DFT results

Within PBEsol on HSE06 geometries, a C dangling bond (backed by three Si, a C adatom over a second-layer C) with N in place of the C (charge 0; 0.3 Å into the amorphous SiO2 from the interface at the Si face (0001) of 4H-SiC; nearest its centre are N at 0.0 Å, Si at 1.8 Å and Si at 1.8 Å) in a stack of SiO2 on the polar faces of 4H-SiC (remark: atoms' shifts narrowly missed their lab check; one small model of the interface; atoms move off their sites) is found to have a defect-induced initial-state Si 2p binding-energy shift averaged over 2 atoms 1.8 Å from the defect center of 0.06 eV, an initial-state contribution to the defect-induced Si 2p binding-energy shift of an atom 2.0 Å from the defect's center of -0.12 eV, an initial-state contribution to the defect-induced C 1s binding-energy shift of an atom 2.5 Å from the defect's center of 1.16 eV, a defect-induced initial-state C 1s binding-energy shift averaged over 2 atoms 2.6 Å from the defect center of -0.75 eV, an initial-state contribution to the defect-induced O 1s binding-energy shift of an atom 2.6 Å from the defect's center of -0.61 eV and a defect-induced O 1s BE shift without final-state effects (one atom 3.5 Å from the defect center, lower signed value of the 2 site types there) of -0.34 eV.
Within PBEsol on HSE06 geometries, a Si dangling bond (backed by three Si) (charge -1; 0.5 Å into the Si from the interface; nearest its centre are Si at 0.0 Å, Si at 2.4 Å and Si at 2.4 Å) in a stack of SiO2 on Si(001) under 1.5% biaxial compression (remark: atoms' shifts narrowly missed their lab check; one small model of the interface) is found to have an initial-state contribution to the defect-induced Si 2p binding-energy shift of an atom 3.6 Å from the defect's center of -0.27 eV, a defect-induced initial-state Si 2p binding-energy shift averaged over 2 atoms 3.7 Å from the defect center of -0.40 eV, a defect-induced initial-state Si 2p binding-energy shift averaged over 3 atoms 3.9 Å from the defect center of -0.37 eV, a defect-induced initial-state O 1s binding-energy shift averaged over 2 atoms 4.0 Å from the defect center of -0.29 eV, an initial-state contribution to the defect-induced Si 2p binding-energy shift of an atom 4.0 Å from the defect's center of -0.38 eV and an initial-state contribution to the defect-induced O 1s binding-energy shift of an atom 4.1 Å from the defect's center of -0.33 eV.